At the r2SCAN+rVV10 level, RbOsOCl₄ (C2/m) shows an electron density of states mass of 6.8 m_e, an effective density of conduction states at 300 K of 4.4e+20 per cm³, a distance to the next conduction band of its spin of 0.56 eV, a hole mass of 0.95 m_e, a hole density of states mass of 4.5 m_e and an effective density of valence states at 300 K of 2.4e+20 per cm³.